Simulation summary

Compound & Space group & System & Functional & Remark & ⁵⁵Mn NQCC (eQV_zz/h) [MHz] \\
\hline
wurtzite GaN & P63mc & Mn on Ga's site next to Si on Ga's site, charge 0, spin 5/2, about Cs symmetry, nucleus: Mn with 4 N at 2.07 to 2.13 Å, part of the defect and with the most spin & PBEsol on HSE06 geometries & not checked against measurements & 17.9 \\